Computed values

Task: estimate the HSE06 ΔSCF on r2SCAN geometries result for a Zn atom (neighbours O at 1.97, 1.98, 2.05, 2.25 and 2.29 Å; nearest metal Ga at 2.92 Å) in amorphous InGaZnO4 (defect-free, quenched sample 4) (remark: not checked against measurements; a learned potential made the glass).
Answer: E_B(Zn 2p) − ⟨E_B(Zn 2p, defect-free film)⟩ 0.15 eV